Computed values

HSE06-D3(BJ)//r2SCAN+rVV10 with a ωB97M-V cluster correction predicts that the etch step (*Si)2(*SiF)Si• + XeF2(g) → (*Si)2(*SiF)SiF + XeF(g) (the dangling bond taking F from XeF2) on (2×1)-reconstructed Si(100) surface with each dimer atom capped by a single F (supercell cross-section 1.18 nm²) (remark: not checked against measurements) has an E_ads of the reactant (negative if bound) of -0.54 eV, an energy of reaction for infinitely separated reactants and products of -3.40 eV, an energy of reaction from infinitely separated reactants to surface-bound products prior to desorption of -3.55 eV and a desorption energy of the gas-phase product of 0.14 eV.

rev-vdW-DF2//r2SCAN+rVV10 gives the reaction O-SiH3* + N2O → O-SiH2(OH)* + N2 (oxidant's insertion; following O-H* + SiH3(NiPr2) → O-SiH3* + HNiPr2; the grafted Si is bonded to one O of the surface) on α-cristobalite SiO2(101) with 4.9 single Si-OH groups per nm² (periodic surface cell, 1.63 nm²) (remark: not checked against measurements) a reactant adsorption energy (negative if bound) of -0.24 eV, an E_rxn (separated products vs. separated reactants) of -3.78 eV, a reaction energy for the lowest-energy site found, between separated reactants and separated products of -4.04 eV, an E_rxn with the gaseous product still adsorbed, relative to the separated reactants of -3.92 eV and an E_des of the gaseous product of 0.13 eV.

ωB97M-V//r2SCAN+rVV10 predicts that the etch step (*Si)2(*SiH)GeF + HF(g) → (*Si)(*SiH)GeF2 + *SiH (HF breaking the Ge-Si back bond) on Si0.5Ge0.5(100)-(2×1), with one H on each dimer atom (starting geometry around one Ge atom: Ge-F bond of 1.76 Å, Ge-Si bonds of 2.40, 2.41 and 2.45 Å, in a cell of 1.22 nm²) (remark: not checked against measurements; one random arrangement of the alloy) has a reactant adsorption energy before reaction (negative means binding) of -0.55 eV and a product energy with respect to the separated reactants of -0.12 eV.